Calculated properties

LaZnSbO in P4/nmm, carriers: both; HSE; electron mass in HSE06, in the lightest direction 0.13 mₑ; electron mass in HSE06, in the heaviest direction 1.48 mₑ; assured density-of-states mass of the electrons in HSE06 0.28 mₑ; complexity factor of the electrons in HSE06 1.8; assured complexity factor of the electrons in HSE06 1.8; least vertical distance from the electrons' band to the next, near its edge, in HSE06 1.06 eV
CaGa₂Si₂As₄ in R3̄m, carriers: electrons; HSE; electron mass in HSE06, in the lightest direction 0.28 mₑ; electron mass in HSE06, in the heaviest direction 0.30 mₑ; assured density-of-states mass of the electrons in HSE06 0.65 mₑ; complexity factor of the electrons in HSE06 3.3; assured complexity factor of the electrons in HSE06 3.3; least vertical distance from the electrons' band to the next, near its edge, in HSE06 0.32 eV
Cu₂ZnGaSi₂P₃S₃ in P3₁, carriers: electrons; HSE; electron mass in HSE06, in the lightest direction 0.24 mₑ; electron mass in HSE06, in the heaviest direction 1.97 mₑ; assured density-of-states mass of the electrons in HSE06 1.95 mₑ; complexity factor of the electrons in HSE06 13.6; assured complexity factor of the electrons in HSE06 13.6; least vertical distance from the electrons' band to the next, near its edge, in HSE06 0.01 eV
NaSbSe2 in C2/c, carriers: both; HSE; electron mass in HSE06, in the lightest direction 0.20 mₑ; assured density-of-states mass of the electrons in HSE06 1.27 mₑ; complexity factor of the electrons in HSE06 8.5; assured complexity factor of the electrons in HSE06 8.5; least vertical distance from the electrons' band to the next, near its edge, in HSE06 0.00 eV; least vertical distance from the electrons' band to the next, near its edge, in HSE06, up to 5 eV 0.00 eV
AlGe₂Te in P3̄m1, carriers: both; HSE; electron mass in HSE06, in the lightest direction 0.12 mₑ; electron mass in HSE06, in the heaviest direction 0.81 mₑ; assured density-of-states mass of the electrons in HSE06 0.39 mₑ; complexity factor of the electrons in HSE06 5.4; assured complexity factor of the electrons in HSE06 5.1; least vertical distance from the electrons' band to the next, near its edge, in HSE06 0.19 eV
HgBeTe₂ in Pna2₁, carriers: both; HSE; electron mass in HSE06, in the lightest direction 0.18 mₑ; electron mass in HSE06, in the heaviest direction 1.22 mₑ; density-of-states mass of the electrons in HSE06 0.40 mₑ; assured density-of-states mass of the electrons in HSE06 0.40 mₑ; complexity factor of the electrons in HSE06 1.4; assured complexity factor of the electrons in HSE06 1.4
LiBiSe₂ in P4₁2₁2, carriers: electrons; HSE; electron mass in HSE06, in the lightest direction 0.11 mₑ; electron mass in HSE06, in the heaviest direction 1.47 mₑ; density-of-states mass of the electrons in HSE06 0.86 mₑ; assured density-of-states mass of the electrons in HSE06 0.86 mₑ; complexity factor of the electrons in HSE06 12.1; assured complexity factor of the electrons in HSE06 12.1